DFT results

r2SCAN+rVV10 predicts that monoclinic CaLu₂ZrS₆ (No. 12) has a ρ_calc of 4.59 g/cm³, a decomposition energy ΔEd (compound minus competing phases) of 13 meV/atom and a cohesive energy of the solid of 5.79 eV atom⁻¹.
DFT-r2SCAN gives NaTi2O2N (P-3m1) a ρ_calc of 4.50 g/cm³, a decomposition energy ΔEd (compound minus competing phases) of -39 meV/atom, a cohesive energy of the solid of 5.98 eV atom⁻¹ and a total density of states (TDOS) at EF of 0.28 per eV per atom.
r2SCAN+rVV10 gives rhombohedral Sr₆Cd₂As₂Te₅ (No. 166) a ρ_calc of 5.17 g/cm³, a decomposition energy ΔEd (compound minus competing phases) of 12 meV/atom and a cohesive energy of the solid of 3.81 eV atom⁻¹.
DFT-r2SCAN gives triclinic LiTi₁₆Ta₅C₁₄O₉ (No. 1) a ρ_calc of 7.12 g/cm³, a decomposition energy ΔEd (compound minus competing phases) of 5 meV/atom, a cohesive energy of the solid of 7.23 eV atom⁻¹ and a total density of states (TDOS) at EF of 0.30 per eV per atom.
DFT-PBEsol predicts that trigonal CsCr₆Te₈ (No. 147) has a ρ_calc of 6.80 g/cm³, a decomposition energy ΔEd (compound minus competing phases) of 114 meV/atom and a total density of states (TDOS) at EF of 0.33 per eV per atom.
When BiB3O6 (C2) is measured, the density is 4.896 g/cm³. DFT-r2SCAN predicts that orthorhombic BiB₃O₆ (BIBO) (No. 29) has a ρ_calc of 6.34 g/cm³, a decomposition energy ΔEd (compound minus competing phases) of -18 meV/atom and a cohesive energy of the solid of 6.10 eV atom⁻¹.
DFT-r2SCAN predicts that orthorhombic LiInF₄ (No. 60) has a ρ_calc of 3.94 g/cm³, a decomposition energy ΔEd (compound minus competing phases) of 70 meV/atom and a cohesive energy of the solid of 4.13 eV atom⁻¹.
DFT-r2SCAN predicts that triclinic Li₁₀Mg₉Ta₄O₂₄ (No. 1) has a ρ_calc of 5.19 g/cm³, a decomposition energy ΔEd (compound minus competing phases) of 1 meV/atom and a cohesive energy of the solid of 5.63 eV atom⁻¹.